Calculated properties

Task: estimate the r²SCAN+D3(BJ) result for triclinic Tl₃Ga₃SeS₂Te₃ in P1 (at a pressure of 1 GPa).
Answer: volume 27.1 Å³ per atom

Q: What does hybrid DFT (HSE06) give for monoclinic Ga₃AlPN₃ in Pm (under uniaxial strain of +1.6% in the [100] direction, other dimensions fixed)?
A: The computed band gap is 0.63 eV.

Q: What does OFR2 give for cubic RhSi₂ in Fm3̄m?
A: The energy of formation is -0.47 eV per atom.

Task: estimate the DFT (r2SCAN) result for cubic Pd₂AuSn in Fm3̄m.
Answer: density 12.99 g/cm³, mean distance to the nearest neighbour 2.800 Å, lattice constant a 6.465 Å and mean distance from the Au site to its 8 nearest neighbours 2.800 Å